| Crystal | Symmetry | Case | Functional | Unpaired-spin count for q = +2 | Unpaired-spin count for q = +1 | Unpaired-spin count for q = 0 | on-site magnetic moment of Cl in the +2 charge state, integrated over the PAW sphere [μ_B] | on-site magnetic moment of Cl in the 0 charge state, integrated over the PAW sphere [μ_B] |
|---|---|---|---|---|---|---|---|---|
| diamond cubic silicon | Fd-3m, no. 227 | Cl_Si defect | r2SCAN | 1 | 0.0 | 1 | 0.05 | 0.07 |